DFT results

We ran r²SCAN+rVV10 on CsSe2TbTeZn (Cmcm, orthorhombic) and found that its effective electron mass in the a direction is 0.26 m_e, its electron effective mass along c is 1.2 m_e and its electron effective mass along [010] is 1.8 m_e.
We ran r²SCAN+rVV10 on S6TiTl2Y2 (C2/m, monoclinic) and found that its electron effective mass along [010] is 1.9 m_e, its effective mass of electrons at an angle of 6° to the crystallographic c axis is 2.3 m_e and its me* (6° from a*) is 3.2 m_e.
We ran r²SCAN+rVV10 on AgCd2GaS2Se2 (Cm, monoclinic) and found that its electron effective mass along [010] is 0.11 m_e, its effective mass of electrons at an angle of 5° to the crystallographic c axis is 0.17 m_e and its me* (5° from a*) is 0.24 m_e.
We ran r²SCAN+rVV10 on K2NaSbSe4 (I-42m) and found that its ab-plane effective electron mass is 0.66 m_e and its electron effective mass along c is 0.79 m_e.
We ran r2SCAN meta-GGA on AgF7Y2 (R-3m, rhombohedral) and found that its ab-plane effective electron mass is 0.67 m_e and its electron effective mass along c is 2.2 m_e.
When AuScO3 (Cmmm) is calculated with r2SCAN meta-GGA, the electron effective mass along [010] is 2.3 m_e, the effective electron mass in the a direction is 4.2 m_e and the electron effective mass along c is 5.7 m_e.
When As2Cs3Cu3 (R-3m, rhombohedral) is calculated with r²SCAN+rVV10, the ab-plane effective electron mass is 0.64 m_e and the electron effective mass along c is 0.63 m_e.
When AcLaMgO4 (Cmcm, orthorhombic) is calculated with r2SCAN meta-GGA, the effective electron mass in the a direction is 0.49 m_e, the electron effective mass along c is 0.49 m_e and the electron effective mass along [010] is 0.76 m_e.